Computed values

Crystal; Theory; Remark; Result
amorphous C95H5 at 3.186 g/cm³; r2SCAN+rVV10; "a learned potential made the glass; the glass is under strong stress"; "harmonic heat capacity (500 K) 1.21 J/(g K); harmonic heat capacity (600 K) 1.41 J/(g K)"
amorphous Ge₀.₃₂As₀.₃₃Se₀.₃₅; r2SCAN+rVV10; a learned potential made the glass; "harmonic heat capacity (100 K) 0.222 J/(g K); harmonic heat capacity (150 K) 0.270 J/(g K); harmonic heat capacity (200 K) 0.293 J/(g K); harmonic heat capacity (250 K) 0.305 J/(g K); harmonic heat capacity (300 K) 0.312 J/(g K); harmonic heat capacity (400 K) 0.320 J/(g K)"
amorphous Si₀.₃₇Al₀.₃₅La₀.₂₈O₁.₆₈₅; r2SCAN+rVV10; a learned potential made the glass; "harmonic heat capacity (100 K) 0.207 J/(g K); harmonic heat capacity (150 K) 0.313 J/(g K); harmonic heat capacity (200 K) 0.399 J/(g K); harmonic heat capacity (250 K) 0.469 J/(g K); harmonic heat capacity (300 K) 0.524 J/(g K); harmonic heat capacity (400 K) 0.603 J/(g K)"
amorphous Hf₀.₆₇Ti₀.₂₅Ta₀.₀₈O₂.₀₄; r2SCAN+rVV10; a learned potential made the glass; "harmonic heat capacity (500 K) 0.376 J/(g K); harmonic heat capacity (600 K) 0.389 J/(g K)"
amorphous Hf₀.₅₄La₀.₄₆O₁.₇₇; r2SCAN+rVV10; a learned potential made the glass; "harmonic heat capacity (100 K) 0.138 J/(g K); harmonic heat capacity (150 K) 0.197 J/(g K); harmonic heat capacity (200 K) 0.241 J/(g K); harmonic heat capacity (250 K) 0.272 J/(g K); harmonic heat capacity (300 K) 0.294 J/(g K); harmonic heat capacity (400 K) 0.321 J/(g K)"
amorphous Co₀.₄₈Fe₀.₃P₀.₂₂; r2SCAN; a learned potential made the glass; "harmonic heat capacity (100 K) 0.239 J/(g K); harmonic heat capacity (150 K) 0.333 J/(g K); harmonic heat capacity (200 K) 0.385 J/(g K); harmonic heat capacity (250 K) 0.414 J/(g K); harmonic heat capacity (300 K) 0.433 J/(g K); harmonic heat capacity (400 K) 0.453 J/(g K)"
amorphous Ge18Se70Te12; r2SCAN+rVV10; a learned potential made the glass; "harmonic heat capacity (100 K) 0.210 J/(g K); harmonic heat capacity (150 K) 0.248 J/(g K); harmonic heat capacity (200 K) 0.267 J/(g K); harmonic heat capacity (250 K) 0.277 J/(g K); harmonic heat capacity (300 K) 0.283 J/(g K); harmonic heat capacity (400 K) 0.290 J/(g K)"
amorphous Al₀.₇₁Nb₀.₂₉O₁.₇₉; r2SCAN+rVV10; a learned potential made the glass; "harmonic heat capacity (100 K) 0.200 J/(g K); harmonic heat capacity (150 K) 0.339 J/(g K); harmonic heat capacity (200 K) 0.457 J/(g K); harmonic heat capacity (250 K) 0.553 J/(g K); harmonic heat capacity (300 K) 0.627 J/(g K); harmonic heat capacity (400 K) 0.728 J/(g K)"